Computed values

At the vdW-DF2 level, a 2D form of Cu<sub>2</sub>MoCl<sub>6</sub> (R3, no. 146) (2 layers thick) shows a magnetic moment of 0.22 μB/atom.